Task: estimate the PET-OMat-S (machine-learned potential) result for Cu-site Sb in anti-ReO3 Cu3N (1 of 24 replaced).
Answer: substitution energy 1.45 eV

Q: What does DFT-r2SCAN give for a neutral Nb vacancy defect (site 2 of 2) in Ti5Nb3C4 (Cm) (24-atom host supercell)?
A: The N(E) within ~0.4 eV of EF is 0.559 states/eV per atom.

Q: What does PET-OMat-S (machine-learned potential) give for Sr2MgPt2Sn3 (Cm)?
A: The Hill-averaged shear modulus GH is 28.95 GPa, the Young's modulus (Voigt–Reuss–Hill average) is 73.87 GPa, the Poisson's ratio νH in the Hill approximation is 0.276, the longitudinal wave velocity of the polycrystalline aggregate is 3.458 km/s, the polycrystalline transverse sound velocity is 1.923 km/s and the Debye characteristic temperature from elastic data is 217.8 K.

Task: estimate the DFT-HSE06 result for the HfZr2CN2 (110) surface (I4/mmm) (4.6 Å thick) (remark: doubtful: it includes the strain energy of another functional's geometry).
Answer: surface formation energy 1.77 J/m2

Task: estimate the DFT-PBEsol result for a (10-10)-oriented slab of VNi3 (thickness ≈ 8 Å, Cu substituted for the outermost Ni).
Answer: electron work function 4.83 eV

Q: What does HISS give for a neutral Si vacancy defect (site 1 of 2) in a sheet of SiAs2 (48-atom host supercell)?
A: The calculated width of the largest electronic gap close to EF is 0.896 eV and the calculated energy gap between occupied and unoccupied states is 0.750 eV.

Task: estimate the DFT-HSE06 result for Sn2GeSi3N8 (Cc).
Answer: average electron effective mass 0.39 mₑ

Task: estimate the DFT-HSE06 result for the TiNbPdZn (110) surface (P4mm) (5.9 Å thick) (remark: doubtful: it includes the strain energy of another functional's geometry).
Answer: surface formation energy 1.85 J/m2

Q: What does r²SCAN+D3(BJ) give for a neutral In vacancy defect in InAl5As6 (C2) (supercell size: 48 atoms, reference: pure elements) (remark: doubtful: it includes the strain energy of another functional's geometry)?
A: The ΔEf is 4.20 eV.

Task: estimate the SOGGA result for Ta substituting for W (next to 2 Mo, 1 Nb and 5 W) in NbW4Mo (C2/m) (1 in 24) (remark: doubtful: it includes the strain energy of another functional's geometry).
Answer: substitution energy -0.23 eV

Q: What does DFT-r2SCAN give for TbHO2 (P21/m)?
A: The total magnetic moment per atom is 1.50 μ_B/atom.

Q: What does PBEsol+DMFT give for Ti3O4 (I4/mmm)?
A: The long-time d-shell moment in the paramagnet (maximum over sites) is 0.120 μ_B and the largest instantaneous d-electron local moment is 1.417 μ_B.

Task: estimate the DFT-PBEsol result for the CdInAsS (11-20) surface (R3m) (10.6 Å thick).
Answer: conduction band minimum below the vacuum level 4.28 eV

Task: estimate the DFT-PBEsol result for Sn-site In (next to 5 S and 1 Te) in Sn4S6SeTe (Cm) (1 of 8 replaced).
Answer: substitution energy 0.32 eV

Q: What does AM05 give for Co-site Fe in Y2Ru3CoSi4 (P-4m2) (1 of 4 replaced) (remark: doubtful: it includes the strain energy of another functional's geometry)?
A: The substitution energy is 0.34 eV.

Task: estimate the mBEEF result for Nb4N5 (I4/m).
Answer: N(E) within ~0.4 eV of EF 0.222 states/eV per atom